* Nb2CuNaS4 (P-6m2): r2SCAN magnetic moment 0.0 μB per atom
* VTiO3 (R3c): r2SCAN+U largest altermagnetic splitting 0.13 eV, lead of the best altermagnetic order over the best other 16.4 meV per magnetic atom
* NbNaN2 (R-3m): r2SCAN+rVV10 shear modulus 106 GPa, Young's modulus 257 GPa
* BaMgSi (Pnma): HSE06 theoretical band gap 0.3 eV
* Cr2K2O5 (C2/m): r2SCAN+U magnetic moment 0.0 μB per atom
* Ca3Fe9O16 (Cm): r2SCAN+U (remark: the magnetic order is undecided) largest atomic moment 4.01 μB, magnetisation 0.56 T, lead of parallel spins over the best other order -33 meV per magnetic atom
* ordered MgIn2.5Ga0.5 (P4/mmm): PBE magnetic moment 0.0 μB per atom
* ZrLuCN (P4/mmm): r2SCAN shear modulus 167 GPa, Young's modulus 394 GPa
* CuTiF4 (P21/c): r2SCAN+rVV10 (remark: the magnetic order is undecided) magnetic moment 0.2 μB per atom
* γ-Rh2SrAs2: r2SCAN+rVV10 volume 20 Å³ per atom
* ZnFe2Na4As4 (I-42m): r2SCAN+rVV10 formation energy -0.4 eV per atom
* SnThOS2 (P4/nmm), compare: mixture: PBEsol volume in PBEsol 20.15 Å³ per atom, formation energy in PBEsol -2.020 eV per atom
* manganese fluorotitanate (R-3): r2SCAN+U density 3.22 g/cm³, energy above competing phases -68 meV/atom; vs observed: MnTiF6 (VF3 type, R-3c): density = 3.09 g/cm³ (powder, X-ray density)
* SnTl2Se5 (I4/mcm): r2SCAN volume 28 Å³ per atom
* CoTaB2 (Pnma): PBE density 11.37 g/cm³, cohesive energy 7.05 eV/atom, states at Fermi level 0.42 per eV per atom
* ordered GeSe0.5S1.5 (P2221): HSE06 theoretical least direct gap 3.17 eV